DFT results

## Al on In's site near the interface of amorphous Al2O3 on amorphous In3GaZn2O8, 6.6 Å into the amorphous In3GaZn2O8 from interface 1, at a site bonded to 6 O
TASK results
remark: one site in one model; shallow levels aren't counted
only stable charge state within the gap of amorphous In3GaZn2O8: 0.00 e

## interstitial Zn near the a-HfO2/a-In3GaZn2O8 interface, 7.0 Å into the amorphous In3GaZn2O8 from interface 2, bonded to 4 O at charge +2
r²SCAN results
remark: one site in one model; shallow levels aren't counted
only stable charge state within the gap of amorphous In3GaZn2O8: 2 e